tetragonal RuCo2NiAl4 (P4/mmm); PBEsol; Θ_D (elastic) 587.0 K; spin polarisation of the electronic states near the Fermi level 1.10 %
rhombohedral Ti3CrSi4 (R-3m); PBEsol+DMFT; calculated energy gap 0.00 eV
cubic Co7Sn (Fm-3m); LDA; density of electronic states g(E) within roughly 0.2 eV on either side of the Fermi level 1.464 states/eV per atom; spin polarisation of the electronic states near the Fermi level -72.68 %; maximum local spin moment 1.797 μB
tetragonal Ta3Pb (I-42m), (110) biaxial strain, ε = -4.5%; HSE06; density of electronic states g(E) within roughly 0.4 eV on either side of the Fermi level 0.516 states/eV per atom; energy relative to the unstrained structure 56.53 meV per atom; average of the two in-plane principal stresses (tension taken as positive) -7.282 GPa
trigonal Ti2Nb2CN (P3m1); WC (remark: doubtful: it includes the strain energy of another functional's geometry); E_form -0.91 eV atom⁻¹
filled β-cristobalite-type CsTaN2 (Fd-3m); PET-OMat-S (machine-learned potential); E_form -0.98 eV atom⁻¹
orthorhombic TiRuNi3Al3 (Amm2), [100] axis strained uniaxially by +1.6%; HSE06; density of electronic states g(E) within roughly 0.2 eV on either side of the Fermi level 0.347 states/eV per atom
Sr2Au6Ge (Fm-3m); WC (remark: doubtful: it includes the strain energy of another functional's geometry); E_form -0.49 eV atom⁻¹
monoclinic PdSiSe3 (C2/m); HSE06; calculated min. direct gap 2.104 eV
orthorhombic Cu2HgGeSe2Te2 (Amm2), [100] axis strained uniaxially by +2.4%; r2SCAN; calculated energy gap 0.00 eV
C4H10N2S4 (P21/c), +3% shear strain between [010] and [001]; LDA; harmonic average of the effective mass of holes over crystal directions 1.318 m₀
trigonal Co3Pd2Fe3 (P3m1), same cell size and shape as Co3Pd2Ge3; r2SCAN+rVV10; calculated energy gap 0.00 eV